compound  symmetry  case  theory  remark  result
2H-AlN  -  Mn on the Al site, isotropic average, defect density 1e20 cm-3, +2 charge state, 2 unpaired spins, electron-phonon scattering not included  HSE06 (partly with r²SCAN force constants) + T-matrix and Boltzmann transport  the same calculation in r2SCAN missed its lab check on dopants that give free carriers; the defect's scattering is probably a little low; leaves out scattering by the defect's spin or reorientation  lattice thermal conductivity at 300 K (with only the defect's force-constant change) 251 W/(m K)
OH-covered amorphous InGaZnO$_{4}$ (6.9 nm⁻²)  -  etch step HBr(g) → Br (held as an anion, near the surface but with no covalent bond to it) + H (on 1 O) (HBr splitting its H-Br bond, starting over Ga and O), 1.16 nm^2 surface supercell  r²SCAN+rVV10  not checked against measurements; one patch of a glass that a learned potential made; the surface is metastable, as it has a lower form  reaction energy (from the separated reactants to the product) -1.31 eV
3C-SiC  -  Si monovacancy, 3C polytype, charge +1, spin 1/2, about C2v symmetry, nucleus: C with 4 Si at 1.89 to 1.90 Å, 2.94 Å from the atom with the most spin, mean of 4 alike  HSE  a lower, rearranged state exists; the state is in doubt; may be spin-contaminated  principal ¹³C hyperfine value (smallest in size) 11.2 MHz; principal ¹³C hyperfine value (middle in size) 11.7 MHz; principal ¹³C hyperfine value (largest in size) 23.1 MHz; core-polarization part of the isotropic ¹³C hyperfine coupling -3.94 MHz
C-type Sc$_{2}$O$_{3}$  -  N on the O site neighboring the H interstitial, charge 0, C1 symmetry, local vibrational mode: the highest of 2, mainly a stretch of N-H  HSE06 at r²SCAN's lattice  -  harmonic wavenumber 3361 cm-1
gas-phase ion-pair formation e⁻ + AlMe2(NHMe) → AlMe(NHMe)⁺ + CH3⁻ + e⁻  -  -  B2GP-PLYP-D3(BJ)//ωB97X-D3(BJ)  not checked against measurements  thermochemical threshold energy at 0 K 9.80 eV
antimony–hafnium neutral-atom pair in isolation  -  lowest state found, referenced to the free atoms  scalar-relativistic ωB97M-V  not checked against measurements  interaction energy (0.9 Å apart) 442.5 eV; interaction energy (1 Å apart) 282.1 eV
bare Cu(111) as against amorphous HfO$_{2}$ with 6.7 × 10¹⁴ OH/cm²  -  initial uptake of MoO2Cl2 after the inhibitor acetylacetone (enol) (100 Pa; a full layer wherever it stays), p$_{precursor}$ = 10 Pa  transition-state theory on optB88-vdW//r²SCAN+rVV10 (no better than guessing on published processes)  r2SCAN+rVV10 missed its lab check on sticking probabilities; first steps on ideal surfaces, not a film's selectivity; one patch of a glass that a learned potential made; the limits are for a further step that takes 1 s or no time; this approach missed its lab check on selectivity; uptake on Cu(111) is rough; uptake on HfO2 is rough  lower limit of log10 of the uptake rate on Cu(111) over that on HfO2 (250 °C) 1.7; upper limit of log10 of the uptake rate on Cu(111) over that on HfO2 (250 °C) 7.4
gas-phase dissociation dioxane → C4H7O2 (SMILES [CH]1COCCO1) + H  -  parent molecule: 1,4-dioxane  PBE0-D3(BJ)//ωB97X-D3(BJ)  not checked against measurements  bond dissociation energy at 0 K 3.92 eV
initially bare amorphous Al$_{2}$O$_{3}$ surface after substitution of 2 Cl for each of 5.4 O atoms per nm²  -  1.11 nm^2 surface supercell  r²SCAN+rVV10  a rebuilt layer, which a real surface needn't reach; one patch of a glass that a learned potential made  mean Bader charge (added Cl bonded to 1 Al) -0.82 e; mean Cl-Al bond length (added Cl bonded to 1 Al) 2.134 Å
decomposition of adsorbed CH$_{2}$CH(C)O to adsorbed CH$_{2}$CHO and adsorbed atomic carbon on the Mo(321) surface  -  -  harmonic transition-state theory on rev-vdW-DF2  this method missed its lab check on barriers  log10 of the forward rate constant in s⁻¹ (200 °C) 7.1; log10 of the forward rate constant in s⁻¹ (300 °C) 8.1; log10 of the forward rate constant in s⁻¹ (400 °C) 8.9; log10 of the backward rate constant in s⁻¹ (300 °C, per site at unit coverages) 6.5
aqueous [Bi(OH)4]⁻ ion  -  disphenoidal, singlet  ωB97M-V/SMD//B3LYP-D4 with no outer waters  -  intrinsic atomic orbital charge on Bi 1.65 e; mean intrinsic atomic orbital charge per hydroxide ligand -0.66 e; intrinsic atomic orbital charge on the most positive H 0.374 e
clean Ru(0001) surface  -  O atom (bonded to C, and to Ru of the surface; accepting an H bond from O) of intact adsorbed acetylacetone (enol), adsorbed at a surface density of 0.99 × 10¹⁴ per cm²  PBEsol ΔSCF on r²SCAN+rVV10 geometries  its lab check passed, but had no case like this  core-level O 1s binding energy (from the Fermi level, calibrated to one measured line) 531.28 eV
krypton–niobium neutral-atom pair in isolation  -  most stable electronic state found  scalar-relativistic r²SCAN  -  highest occupied orbital energy (0.3 Å apart) -4.26 eV; highest occupied orbital energy (0.35 Å apart) -4.03 eV; highest occupied orbital energy (0.4 Å apart) -4.38 eV; highest occupied orbital energy (0.45 Å apart) -5.54 eV; highest occupied orbital energy (0.5 Å apart) -4.96 eV; highest occupied orbital energy (0.6 Å apart) -4.10 eV
cubic IrAl  Pm$\bar{3}$m  randomly distributed H interstitials, defect-to-lattice-site ratio 11.8:100  GGA-PBEsol  a cell changed shape, which a film might not allow; not fully relaxed  density 13.1 g/cm³; volume change from the perfect crystal with as many sites (uncertain by 0.5 points or more) 4.2 %
amorphous Ga-Zn-O with Ga:Zn = 1:5  -  interstitial H (charge -1)  r²SCAN  not checked against measurements; a learned potential made the glass; without the cell's charged background, about 0.2 eV higher per unit of positive charge; with the core hole its sign may differ; some sites include a lasting rearrangement of the glass; most sites probably have a lower form  initial-state O 1s binding-energy shift (averaged over the O within 4 Å of the defect, relative to the same atoms without it, mean over 8 sites) -0.15 eV; initial-state O 1s binding-energy shift (averaged over the O within 4 Å of the defect, relative to the same atoms without it, lowest of 8 sites) -0.24 eV; initial-state O 1s binding-energy shift (averaged over the O within 4 Å of the defect, relative to the same atoms without it, highest of 8 sites) -0.06 eV
gas-phase reaction TaPhF4 → TaF4 + Ph  -  -  a collision-limit estimate on CCSD(T)//PBE0-D3(BJ)  not checked against measurements  log10 of an upper bound on the high-pressure rate constant in s⁻¹ (200 °C) -17.9; log10 of an upper bound on the high-pressure rate constant in s⁻¹ (300 °C) -11.3; log10 of an upper bound on the high-pressure rate constant in s⁻¹ (400 °C) -6.7
the reaction CHC* → CH* + C* on Si-terminated TaSi2(10-12)  -  -  harmonic transition-state theory on optB88-vdW//rev-vdW-DF2  the same calculation in rev-vdW-DF2 missed its lab check on barriers  log10 of the forward rate constant in s⁻¹ (200 °C) 1.8; log10 of the forward rate constant in s⁻¹ (300 °C) 3.8; log10 of the forward rate constant in s⁻¹ (400 °C) 5.2
bare monoclinic ZrO2(-111)  -  surface O atom (bonded to H and 2 Zr; 0.1 Å above the adsorbate-free surface's top heavy atom) beside reacted HBr (split into Br (on Zr) and H (on O)), coverage 0.75 per nm²  r²SCAN ΔSCF on r²SCAN+rVV10 geometries  its lab check passed, but had no case like this; other products may be lower  core-level O 1s binding energy (from the vacuum level of the adsorbate-free surface, calibrated to one measured line) 536.65 eV; core-level O 1s binding-energy shift (relative to the substrate's own line) 1.50 eV; initial-state part of the O 1s shift (relative to the substrate's own line) 0.37 eV; final-state (screening) part of the O 1s shift (relative to the substrate's own line) 1.13 eV
cyclo[CH(SiCl$_{2}$)CHCHCHCH]/C54-TiSi$_{2}$(111), Si-terminated  -  -  RPBE//rev-vdW-DF2  the same calculation in rev-vdW-DF2 missed its lab check  formation energy (against HCl(g), SiH4(g), CH4(g) and H2(g)) 5.50 eV
the reaction Al(N(CH3)2)2* + RuCl4* → Al(N(CH3)2)2Cl* + RuCl3* on Al-terminated RuAl(100)  -  -  harmonic transition-state theory on optB88-vdW//rev-vdW-DF2  the same calculation in rev-vdW-DF2 missed its lab check on barriers; a bond is so stretched that an adsorbate may be little more than its pieces; close to its periodic image, so may depend on the cell's size  log10 of the backward rate constant in s⁻¹ (300 °C, per site at unit coverages) 4.6
the aqueous equilibrium [Co(OH)3(H2O)]⁻ ⇌ [Co(OH)4]²⁻ + H⁺  -  -  PBE0-D3(BJ)/SMD//B3LYP-D4 with no outer waters and a literature proton hydration energy  the same calculation in ωB97M-V/SMD missed its lab check; the method's mean absolute error on like measurements is 4.1 log units  pKa at 25 °C 18.5
H$_{2}$O on Si-H-terminated α-cristobalite SiO$_{2}$(101) (4.9 Si-H per nm²)  -  molecular adsorption, coverage 0.61 nm⁻²  RPBE-D3//r²SCAN+rVV10  not checked against measurements  adsorption energy (negative if bound) -0.20 eV
clean W(110) surface  -  bis(tert-butylimido)bis(dimethylamido)molybdenum adsorbed on a full inhibitor layer of bis(dimethylamino)dimethylsilane (bound by SiMe2(NMe2)2 → SiC4H12N* + C2H6N*; 1.3 per nm²), less one molecule per cell,, simulation cell cross-section 1.48 nm²  transition-state theory on rev-vdW-DF2//r²SCAN+rVV10  not checked against measurements; with estimated vibrations  Arrhenius activation energy of molecular desorption (250 °C) 0.81 eV; log10 of the rate constant of molecular desorption in s⁻¹ (150 °C) 10.0; log10 of the rate constant of molecular desorption in s⁻¹ (250 °C) 11.9
single Cu adatom on Cu(100) with 25% of the surface-layer atoms replaced by Ni  -  -  r²SCAN+rVV10  the added element's arrangement is assumed  distance to the nearest Ni atom (at its lowest site) 2.34 Å; height above the clean surface's outermost atom (at its lowest site) 1.53 Å; Bader charge (at its lowest site) -0.01 e; magnitude of its Hirshfeld spin moment (at its lowest site) 0.00 μB
In-Ga-Zn oxide (amorphous, 4:2:3 metal atomic ratio)  -  Zn atom (bonded to 5 O; to 4 O without the defect; 3.96 Å from the defect) at an O vacancy holding one H (charge +1; as H on metal; the missing O was bonded to 1 In, 1 Ga and 1 Zn; nearest metals Ga at 1.9 Å, Zn at 2.3 Å, In at 2.6 Å, Zn at 3.0 Å and In at 3.5 Å)  LAK on r²SCAN geometries  such values missed their lab check; a learned potential made the glass  quadrupole coupling C_Q of ⁶⁷Zn 19.2 MHz
reaction of Si(NH$_{2}$)$_{2}$F-NHSiH$_{3}$ (SiN cluster model) with liquid water to break the Si-N bond  -  associative reaction in pure water with 2 more waters included explicitly  ωB97M-V/SMD//B3LYP-D4  this method missed its lab check  electronic energy of the reactant complex relative to the separated reactants -37.5 kJ/mol; electronic energy of the first transition state relative to the separated reactants (Si-O forms) -19.9 kJ/mol; electronic energy of the first intermediate relative to the separated reactants (adduct) -26.4 kJ/mol; electronic energy of the second transition state relative to the separated reactants (3 H transfers) 10.3 kJ/mol; electronic energy of the second intermediate relative to the separated reactants (adduct) -99.1 kJ/mol; electronic energy of the third transition state relative to the separated reactants (H transfer) -27.2 kJ/mol
In-Ga-Zn oxide (amorphous, 4:1:1 metal atomic ratio)  -  O atom (bonded to 1 In, 2 Ga and 1 Zn at 1.88 to 2.49 Å), pristine structure from quench run 2  HSE06 on r²SCAN geometries  such values missed their lab check; a learned potential made the glass  quadrupole coupling C_Q of ¹⁷O 4.99 MHz
atomic O adsorbed on Al/Ni-terminated NiAl(110) precovered with 8.5 CO per nm²  -  0.94 nm² cell  rev-vdW-DF2  the surface itself rearranges  shortest bond from adsorbate O to surface Al 1.78 Å; shortest bond from adsorbate O to surface Ni 2.10 Å
Sc(N(CH$_{3}$)$_{2}$) surface species on Al$_{3}$Sc(111) whose outermost layer consists of Al and Sc atoms  -  -  optB88-vdW//rev-vdW-DF2  the same calculation in rev-vdW-DF2 missed its lab check  formation energy (against Sc(s), CH4(g), NH3(g) and H2(g)) 0.54 eV
the gas-phase dissociative electron attachment e⁻ + Se(iPr)Cl → SeCl + iPr⁻  -  -  CCSD(T)//ωB97X-D3(BJ)  not checked against measurements  thermochemical threshold energy at 0 K 2.82 eV
the gas-phase ion-pair formation e⁻ + AlH2Br → AlHBr⁺ + H⁻ + e⁻  -  -  B2GP-PLYP-D3(BJ)//ωB97X-D3(BJ)  not checked against measurements  thermochemical threshold energy at 0 K 10.21 eV
cubic Rh  Fm$\bar{3}$m  N interstitial, lowest-energy site, N coordinated by 6 Rh, N from NH$_{3}$ with H$_{2}$ released  r²SCAN  this method missed its lab check on heats of solution  solution energy (without zero-point energy) 2.74 eV; solution energy (with zero-point energy) 2.30 eV